Crystal	Symmetry	Case	Theory	r_min(N–Al), charge state q = -2 [Å]	Magnitude of the N displacement from its lattice site for defect charge -2 [Å]
InAlP₂	No. 115	nitrogen dopant on a phosphorus site (NP)	r2SCAN meta-GGA	1.84	0.53